With DFT-LDA, we obtain for Cu3NiRu (No. 107) a density of states N(E) averaged over approximately E_F ± 0.2 eV of 1.003 states/eV per atom. With DFT (PBEsol), we obtain for Re7Ta3 (No. 156) a unit-cell edge length a of 2.774 angstrom, a unit-cell edge length c of 23.34 angstrom, a D_calc of 19.71 g/cm^3, an average nearest-neighbor distance ⟨d_NN⟩ of 2.711 angstrom, a minimum first-shell distance around Re of 2.662 angstrom and a maximum first-shell bond length around rhenium of 2.932 angstrom. With SevenNet-0+D3(BJ) (machine-learned potential), we obtain for wurtzite MgTe (No. 186) an elastic stiffness c44 of 8.00 GPa. Calculations on ordered CsSn0.5Ge0.5I3 (No. 123) with PET-MAD-S 1.6 (machine-learned potential) yield an elastic stiffness c44 of 6.47 GPa, a polycrystalline Poisson's ratio ν (Hill average) of 0.264, a longitudinal sound speed in the polycrystalline material of 2.555 km/s, a transverse wave speed c_T in a polycrystalline solid of 1.447 km/s and an elastic Debye temperature θ_D of 134.6 K. Experimentally, unstrained Sb2O3 (orthorhombic, Pccn) has an optical gap of 3.3 eV. With HSE06@PBE, we obtain for valentinite (Sb2O3) ((001)-plane biaxial strain: +1.5%) a computed lowest direct band-gap energy E_dir of 3.034 eV. With SevenNet-l3i5+D3(BJ) (machine-learned potential), we obtain for ordered Mg0.2Cd0.2Zn0.6O (No. 160) an elastic stiffness c44 of 23.25 GPa. Calculations on ordered ZnGa0.5Al1.5O4 (No. 8) with DFT (PBEsol) yield an effective mass of electrons of 0.30 m_e. Calculations on Ti2Sc2O7 (No. 12) ((010)-plane biaxial strain: -0.75%) with DFT (PBEsol) (remark: doubtful) yield an effective mass of electrons of 2.79 m_e. Calculations on ordered Ga0.5Al0.5P (No. 156) with rev-vdW-DF2 yield an effective mass of electrons of 0.28 m_e. With MACE-MPA-0 (machine-learned potential), we obtain for ordered PbS0.25Se0.5Te0.25 (No. 8) ((100)-plane biaxial strain: -1.5%) a ΔE vs. the undeformed cell of 2.491 meV/atom and an avg. in-plane stress (+ = tension) of -0.869 GPa. Calculations on ordered Hf0.25Zr0.25Ti0.5O2 (No. 3) (+1.5% [010] uniaxial strain, lateral dimensions fixed) with r2SCAN meta-GGA yield a hole effective mass m_h* harmonically averaged over directions of 1.588 m_e. Calculations on Cu3Ir3V2 (No. 115) (pressure: 20 GPa) with PW91 yield a density of states N(E) averaged over approximately E_F ± 0.2 eV of 0.936 states/eV per atom. With DFT (PBE), we obtain for Pb2MnCa (No. 139) (remark: not the ground state) a net spin moment of 0.9 Bohr magnetons per atom. Calculations on ordered Na0.75Li0.25Br (No. 215) with DFT (PBEsol) yield an atomic volume of 32 Å³/atom. With DFT-LDA, we obtain for AlScYN3 (No. 156) (remark: doubtful: the gap is so narrow that the bands may be inverted) an effective mass of electrons of 0.28 m_e. Calculations on ordered Ta0.4Nb0.6N (No. 166) (pressure: 10 GPa) with PET-MAD-S 1.6 (machine-learned potential) yield an atomic volume of 10 Å³/atom.